DFT results

formula; space group; theory; result
LaMn2O6H; Cm; r2SCAN+rVV10; mean atomic volume 11.0 Å^3/atom
IrTe2Br; Pmma; r2SCAN+rVV10; total magnetic moment per atom 0.00 μ_B/atom
ThCrLaN4; I4mm; DFT-r2SCAN; E_f -1.30 eV atom⁻¹
AlZn2; P-3m1; DFT-r2SCAN; mean atomic volume 14.9 Å^3/atom
ZrPrAs; I4/mmm; r2SCAN+rVV10; mean atomic volume 23.9 Å^3/atom
SrBC2Br; P21; DFT-r2SCAN; mean atomic volume 16.7 Å^3/atom
UPuCl8; I-4; r2SCAN+U; mean atomic volume 25.9 Å^3/atom
NiRb2F6; P-3m1; DFT-r2SCAN; "shear modulus μ 14 GPa; elastic modulus (E) 37 GPa"